fcc nickel (AFM, alternating (001) planes) was studied in DFT-PBEsol, where its ρ$_{0λ}$ along c equals 2.905 10⁻¹⁶ Ω m² and its total energy relative to the FM-initialised calculation equals 56.63 meV per Ni atom.